DFT results

Formula	Symmetry	Method	Remark	Result
Fe2Pd5	C2/c	PET-OMat-S (machine-learned potential)	-	lowest zone-center optical phonon frequency (negative if imaginary) 76.62 cm-1
monoclinic Pd7Al3	C2/m, monoclinic	PBEsol	-	lowest zone-center optical phonon frequency (negative if imaginary) 87.25 cm-1
tetragonal LaRhGa	P4/nmm, tetragonal	PBEsol	-	lowest zone-center optical phonon frequency (negative if imaginary) 82.92 cm-1
Ba2GaSn6	Fm-3m	PBEsol	-	lowest zone-center optical phonon frequency (negative if imaginary) 55.35 cm-1
tetragonal ordered Hg0.2Zn0.8Te	I-4m2, tetragonal	PET-MAD-S 1.6+D3(BJ) (machine-learned potential)	-	lowest zone-center optical phonon frequency (negative if imaginary) 27.63 cm-1
tetragonal In2GaAs2Sb	I-4m2, tetragonal	MACE-MPA-0 (machine-learned potential)	-	lowest zone-center optical phonon frequency (negative if imaginary) 48.59 cm-1
orthorhombic Fe4PtNi	Pmmm, orthorhombic	PET-OMat-S (machine-learned potential)	doubtful: it relaxed to a cell whose proportions differ from the given one's by over 8%	lowest zone-center optical phonon frequency (negative if imaginary) 90.65 cm-1
trigonal Cu2SnP2	P-3m1, trigonal	SevenNet-0 (machine-learned potential)	-	lowest zone-center optical phonon frequency (negative if imaginary) 91.49 cm-1
rhombohedral Sc4Au3Sn	R-3m, rhombohedral	PET-MAD-S 1.6 (machine-learned potential)	-	lowest zone-center optical phonon frequency (negative if imaginary) 29.59 cm-1
orthorhombic BaPtNiAl5	Imm2, orthorhombic	PBEsol	-	lowest zone-center optical phonon frequency (negative if imaginary) 77.70 cm-1
rhombohedral SrIn2P2	R-3m, rhombohedral	PET-OMAD-S (machine-learned potential)	-	lowest zone-center optical phonon frequency (negative if imaginary) 65.44 cm-1
trigonal Cs2PdTeO6	P-3m1, trigonal	PBEsol	-	lowest zone-center optical phonon frequency (negative if imaginary) 30.07 cm-1; one-third of the trace of the high-frequency dielectric tensor 3.819; static refractive index n(0) averaged over directions 1.954; optical birefringence (extraordinary minus ordinary) 0.652
tetragonal Mg2Y3Ag	P4/mmm, tetragonal	PET-MAD-S 1.6 (machine-learned potential)	-	lowest zone-center optical phonon frequency (negative if imaginary) 69.89 cm-1
orthorhombic FeAsO4	Pmn21, orthorhombic	MACE-MPA-0 (machine-learned potential)	not the ground state	lowest zone-center optical phonon frequency (negative if imaginary) 100.2 cm-1
trigonal Ga3BN2P2	P3m1, trigonal	PET-OMat-S (machine-learned potential)	-	lowest zone-center optical phonon frequency (negative if imaginary) 72.66 cm-1
orthorhombic ZrCoSi3	Cmmm, orthorhombic	SevenNet-0 (machine-learned potential)	-	lowest zone-center optical phonon frequency (negative if imaginary) 38.86 cm-1
rhombohedral SrMgPd4Sn2	R-3m, rhombohedral	PBEsol	-	lowest zone-center optical phonon frequency (negative if imaginary) 55.31 cm-1
trigonal FeCo6Pd	P3m1, trigonal	EAM (force field)	-	lowest zone-center optical phonon frequency (negative if imaginary) 46.37 cm-1
orthorhombic ordered PtGe0.5Si0.5	Pmma, orthorhombic	PBEsol	-	lowest zone-center optical phonon frequency (negative if imaginary) 56.88 cm-1
tetragonal Pd4CuAl3	P4/mmm, tetragonal	PET-OMAD-S (machine-learned potential)	-	lowest zone-center optical phonon frequency (negative if imaginary) 73.99 cm-1
tetragonal Fe8Si	I4/mmm, tetragonal	PBEsol	doubtful	lowest zone-center optical phonon frequency (negative if imaginary) 180.4 cm-1
Sr6RhSb2	P-62m	PBEsol	-	lowest zone-center optical phonon frequency (negative if imaginary) 59.61 cm-1
cubic MgScNiCu	F-43m, cubic	PET-OMat-S (machine-learned potential)	-	lowest zone-center optical phonon frequency (negative if imaginary) 100.0 cm-1
RhPdAs	P4/nmm	PET-OMat-S (machine-learned potential)	-	lowest zone-center optical phonon frequency (negative if imaginary) 55.62 cm-1
trigonal Tl2CrF6	P-3m1, trigonal	PBEsol	-	lowest zone-center optical phonon frequency (negative if imaginary) 34.89 cm-1
rhombohedral Sc3S2	R-3m, rhombohedral	PBEsol	-	lowest zone-center optical phonon frequency (negative if imaginary) 134.0 cm-1
Mn2Sn3O8	C2/m	PBEsol	-	lowest zone-center optical phonon frequency (negative if imaginary) 109.0 cm-1
orthorhombic ordered In0.2Ga0.8Sb	Imm2, orthorhombic	SevenNet-l3i5 (machine-learned potential)	-	lowest zone-center optical phonon frequency (negative if imaginary) 36.43 cm-1
monoclinic TaNb4Se2S2	C2/m, monoclinic	PET-OMat-S (machine-learned potential)	-	lowest zone-center optical phonon frequency (negative if imaginary) 97.71 cm-1
trigonal Li6NCl3	P-3m1, trigonal	PBEsol	-	lowest zone-center optical phonon frequency (negative if imaginary) 87.06 cm-1; one-third of the trace of the high-frequency dielectric tensor 3.579; static refractive index n(0) averaged over directions 1.892; optical birefringence (extraordinary minus ordinary) -0.025
rhombohedral Hf2TaSe6	R-3, rhombohedral	rVV10	-	lowest zone-center optical phonon frequency (negative if imaginary) 54.38 cm-1
monoclinic Na6CdGe2	C2/m, monoclinic	PET-OMat-S (machine-learned potential)	-	lowest zone-center optical phonon frequency (negative if imaginary) 53.93 cm-1